Q: What does r²SCAN+D4 give for orthorhombic Mg2N3P (space group Cmc2_1, #36)?
A: The static dielectric constant ε0 is 9.1.

Q: What does BLYP give for tetragonal Ca2CsRbSb2 (space group P4mm, #99)?
A: The static dielectric constant ε0 is 13.4.